Simulation summary

Within GGA-PBEsol, BaPb2PdO4 (I4/mmm) is found to have an optical reflectivity at a wavelength of 589 nm of 34.03 %, a refractive index at 589 nm of 3.593, a 589 nm extinction coefficient of 0.832, a refractive index at 193 nm of 1.179 and a 193 nm extinction coefficient of 1.778.

Within r²SCAN, Zr3TiN4H4 (I4mm) is found to have an optical reflectivity at a wavelength of 589 nm of 31.53 %, a refractive index at 589 nm of 3.515, a 589 nm extinction coefficient of 0.387, a refractive index at 193 nm of 2.464 and a 193 nm extinction coefficient of 1.829.